Calculated properties

La0.38Ti0.33Zr0.29O1.81 glass | r²SCAN+rVV10 (remark: a learned potential made the glass; this method failed its lab check; its conductivities tend to be low) | vibrational thermal conductivity at 100 K in the Allen–Feldman model 0.416 W m⁻¹ K⁻¹ | vibrational thermal conductivity at 150 K in the Allen–Feldman model 0.579 W m⁻¹ K⁻¹ | vibrational thermal conductivity at 200 K in the Allen–Feldman model 0.698 W m⁻¹ K⁻¹ | vibrational thermal conductivity at 250 K in the Allen–Feldman model 0.782 W m⁻¹ K⁻¹ | vibrational thermal conductivity at 400 K in the Allen–Feldman model 0.915 W m⁻¹ K⁻¹ | vibrational thermal conductivity at 500 K in the Allen–Feldman model 0.955 W m⁻¹ K⁻¹
B0.6H0.34Si0.06 glass (1.976 g/cc) | r²SCAN+rVV10 (remark: a learned potential made the glass; this method failed its lab check; its conductivities tend to be low) | vibrational thermal conductivity at 600 K in the Allen–Feldman model 1.01 W m⁻¹ K⁻¹
Ge17Se55Te28 glass | r²SCAN+rVV10 (remark: a learned potential made the glass; this method failed its lab check; its conductivities tend to be low) | vibrational thermal conductivity at 100 K in the Allen–Feldman model 0.114 W m⁻¹ K⁻¹ | vibrational thermal conductivity at 150 K in the Allen–Feldman model 0.119 W m⁻¹ K⁻¹ | vibrational thermal conductivity at 200 K in the Allen–Feldman model 0.121 W m⁻¹ K⁻¹ | vibrational thermal conductivity at 250 K in the Allen–Feldman model 0.122 W m⁻¹ K⁻¹ | vibrational thermal conductivity at 400 K in the Allen–Feldman model 0.123 W m⁻¹ K⁻¹ | vibrational thermal conductivity at 500 K in the Allen–Feldman model 0.124 W m⁻¹ K⁻¹
Y0.49Hf0.28Ta0.23O1.87 glass | r²SCAN+rVV10 (remark: a learned potential made the glass; this method failed its lab check; its conductivities tend to be low) | vibrational thermal conductivity at 600 K in the Allen–Feldman model 0.938 W m⁻¹ K⁻¹